formula, space group, functional, result
I2La2Te, "R-3m, no. 166", r2SCAN+rVV10, volume 38.8 Å³ per atom
CuF7LiV, "P-1, no. 2", r2SCAN+U, largest atomic moment 0.76 μB; magnetisation 0.00 T; lead of parallel spins over the best other order -16 meV per magnetic atom